Computed values

Task: estimate the DD-PBE0 on HSE06 geometries result for Pt substituting for Si in alpha-quartz SiO2 (space group No. 154) (charge 0, spin 1, about C2 symmetry, nucleus: O with 1 Si at 1.63 Å and 1 Pt at 1.89 Å, 1.89 Å from the atom with the most spin, mean of 2 alike).
Answer: isotropic ¹⁷O HFCC -11.4 MHz, ¹⁷O anisotropic HFCC A_aniso (A∥ = A_iso + 2A_aniso) -19.0 MHz, C_Q(¹⁷O) -6.59 MHz and Voronoi atomic spin population ρ 0.216 electrons

Q: What does rev-vdW-DF2 on r2SCAN+rVV10 geometries give for the reaction B-O + HCl → B-Cl + H-O of one molecule with one B-O bond in borophosphosilicate glass (Si28B6P4O75, B:P:Si = 3:2:14) (at one 1.35 Å bond selected for low product energy, attacked B coordinated by 3 O, leaving O by 1 B and 1 Si, B–O–Si angle 134°) (remark: barely checked against measurements; the glass is a bond-switching model; probably about 0.2 eV too low, to judge by coupled cluster on molecules; the attacked bond doesn't fully break)?
A: The transition state energy E_TS (referenced to the free gas and pristine glass) is 0.89 eV and the transition-state energy above the molecule's lowest state beside the bond is 0.80 eV.

Q: What does HSE06 on r2SCAN geometries give for an O atom (bonded to 1 In and 2 Ga; to 1 In, 1 Ga and 1 Zn without the defect; 1.76 Å from the defect) at an O vacancy (charge 0; the missing O was bonded to 2 In, 1 Ga and 1 Zn; nearest metals Ga at 2.0 Å, Zn at 2.5 Å, In at 2.6 Å, In at 2.9 Å and Zn at 3.3 Å) in a-InGaZnO4 (low density, 4.75 g/cc) (remark: such values missed their lab check; a learned potential made the glass; the sign means little, as η is near 1)?
A: The ¹⁷O quadrupolar coupling constant C_Q is 5.67 MHz.

Task: estimate the RPBE ΔSCF on r2SCAN+rVV10 geometries result for a surface Ru atom (bonded to 12 Ru; 3.0 Å below the surface's top heavy atom; one of 8 alike) of clean Ru(10-10).
Answer: E_B(Ru 3d5/2) (E_F = 0, calibrated to one experimental line) 280.07 eV and E_B(Ru 3d5/2) − E_B(substrate Ru 3d5/2) 0.08 eV

Task: estimate the HSE06 (relaxed in HSE06) result for F on O's site in amorphous In-Ga-Zn oxide (In:Ga:Zn = 4:1:1) (at an O site originally bonded to In at 2.12 Å, In at 2.15 Å, In at 2.17 Å, In at 2.20 Å) (remark: a learned potential made the glass; not checked against measurements; one site in one model).
Answer: reaction energy for filling the oxygen vacancy with ½F2 (charge state 0 → +1, Fermi level at the CBM, negative if favorable) -4.46 eV and reaction energy for filling the oxygen vacancy with ½F2 (charge state +2 → +1, Fermi level at the CBM, negative if favorable) -3.35 eV

Task: estimate the rev-vdW-DF2 on r2SCAN+rVV10 geometries result for the reaction Ti-O + H2O → Ti-OH + H-O of one molecule with one Ti-O bond in TiO2 with an amorphous structure (one typical bond, r = 2.02 Å, θ(Ti–O–Ti) = 101°/138° to it, nearest neighbors of attacked Ti: 6 O, of leaving O: 3 Ti) (remark: not checked against measurements; a learned potential made the glass; other bonds change too; the search is unsure in glasses with a metal).
Answer: relative energy ΔE of the reactant complex (free gas + empty glass = 0) 1.03 eV

Task: estimate the B2GP-PLYP-D3(BJ)//ωB97X-D3(BJ) result for the gas-phase dissociative ionization e⁻ + GeCl3(OPh) → GeCl3⁺ + OPh + 2 e⁻ (remark: not checked against measurements; spin-contaminated).
Answer: 0 K thermochemical limit for the reaction 11.57 eV

Task: estimate the transition-state theory on r2SCAN+rVV10 result for the reaction SiMe2(NMe2)2 → SiC6H18N2(H)* (in which the surface's O-H bond parts, with what it took from the surface in brackets; SiMe2(NMe2)2 = bis(dimethylamino)dimethylsilane) on O-terminated TiN(111) with 1 ML O on the sites of the next N layer and H on 1/3 of the O atoms (cell footprint 0.93 nm², gas pressure set to 10 Pa) (remark: this method missed its lab check on sticking probabilities; no saddle was found; the product can fall back, so it assumes a further step that takes 1 s).
Answer: log10 of the net rate per site in s⁻¹ at 150 °C, ignoring competing reactions -0.9, log10 of the net rate per site in s⁻¹ at 250 °C, ignoring competing reactions -3.6, log10 of the net rate per site in s⁻¹ at 350 °C, ignoring competing reactions -5.3 and log10 of the net rate per site in s⁻¹ at 450 °C, ignoring competing reactions -6.6

Q: What does DFT (PBEsol) give for Ba-substituted perovskite SrTiO3 (1 Ba on Sr sites per 4 formula units) ((111) film clamped to the lattice of SrRuO3, space group Pm, pseudocubic axes a ≤ b ≤ c, single domain at 0 K and fixed strain) (remark: the same calculation in r2SCAN+rVV10 missed its lab check; functionals disagree on how polar it is; for one orientation of the dopants; seems to include a switch that may be irreversible; the cell is polar, so this may be a frozen ferroelectric's response; omits the quantum motion that keeps real SrTiO3 non-polar)?
A: The out-of-plane dielectric constant between fields of ±1 MV/cm is 357, the induced out-of-plane polarisation at a field of 1 MV/cm, in the stiffer sense is 7.46 μC/cm2 and the out-of-plane W_st at 1 MV/cm (stiffer field polarity) is 3.39 J/cm³.

Task: estimate the r2SCAN meta-GGA result for substitutional O in c-Si (charge 0, C2v symmetry, local vibrational mode: the highest of 2, an asymmetric Si-O-Si stretch).
Answer: harmonic wavenumber shift Δν on substituting ¹⁸O for ¹⁶O at the defect's oxygen site -37.4 1/cm

Task: estimate the RPBE//r2SCAN+rVV10 result for the reaction H2O(g) → O(surface) + H2(g) on 4H-SiC(0001), with one H on each top Si atom, after adsorbing 6.1 O per nm² (0.98 nm² supercell) (remark: r2SCAN+rVV10 missed its lab check on metals; a rebuilt layer, which a real surface needn't reach; on the hexagonally stacked one of this polytype's two terraces; this coverage is unstable against its neighbours, or a lower structure was missed).
Answer: cumulative average reaction energy up to this coverage, starting from zero -0.93 eV

Task: estimate the transition-state theory on RPBE//r2SCAN+rVV10 result for the reaction SbH3(g) → SbH2* + H* (dissociative adsorption; SbH2 goes to the Si atom and H to the Ge atom) at the two atoms of one dimer (bare Si and bare Ge) on 2×1 reconstruction of the clean Si(001) surface (2.36 nm² supercell) (remark: r2SCAN+rVV10 missed its lab check on barriers; a lower path may exist).
Answer: common logarithm of the barrier-crossing frequency per free site, in s⁻¹, from the gas at 1 Torr and 400 °C 0.4, common logarithm of the barrier-crossing frequency per free site, in s⁻¹, from the gas at 1 Torr and 600 °C 0.9, common logarithm of the barrier-crossing frequency per free site, in s⁻¹, from the gas at 1 Torr and 800 °C 1.3, common logarithm of the barrier-crossing frequency per free site, in s⁻¹, from the gas at 1 Torr and 1000 °C 1.5, log10 k (s⁻¹) for barrier crossing from the adsorbed state, 400 °C 8.2 and log10 k (s⁻¹) for barrier crossing from the adsorbed state, 600 °C 9.1

Q: What does r2SCAN+rVV10 on rescaled r2SCAN geometries give for the H interstitial in MoN (space group No. 62) (competing low-energy geometry, H–N coordination number 1, d(H–nearest ideal N site) = 1.08 Å) (remark: not checked against measurements)?
A: The energy above the r2SCAN ground-state configuration (H coordinated by 3 Mo and 4 N, ZPE not included) is 0.15 eV.

Q: What does ωB97M-V/C-PCM//B3LYP-D4 with no outer waters and a literature proton hydration energy give for the aqueous equilibrium [WOF4(OH)]⁻ ⇌ [WO2F4]²⁻ + H⁺ (remark: the same calculation in ωB97M-V/SMD missed its lab check)?
A: The −log K_a at 25 °C is 3.1.

Q: What does transition-state theory on rev-vdW-DF2//r2SCAN+rVV10 give for the reaction N-H* + Ru(EtCp)(NC4H4) → N-Ru(EtCp)* + pyrrole (Ru(EtCp)(NC4H4) = (ethylcyclopentadienyl)(pyrrolyl)ruthenium) on NH2/NH-terminated amorphous Si3N4 (4.3 NH2/nm², 4.3 NH/nm²) (cell footprint 1.16 nm², gas pressure set to 10 Pa) (remark: not checked against measurements; its edge-sharing tetrahedra may be unusually reactive; one patch of a glass that a learned potential made; the slab has a lower form)?
A: The activation energy from the local Arrhenius slope for gaseous product desorption at 250 °C is 1.09 eV and the log10 k_des (k_des in s⁻¹) for the gaseous product at 250 °C is 8.1.

Q: What does ωB97X-D3(BJ) give for gaseous GeCl3(OEt)⁺ (doublet, cation of: trichloro(ethoxy)germane) (remark: the ion is at best metastable)?
A: The shortest center-to-ligand Ge-Cl distance is 2.073 Å, the longest Ge–Cl distance from the central atom to a ligand is 2.084 Å, the R_Ge–O is 1.910 Å, the smallest Cl–Ge–Cl bond angle is 114 deg, the largest angle subtended at Ge by two Cl atoms is 117 deg and the smallest chlorine–germanium–oxygen angle is 101 deg.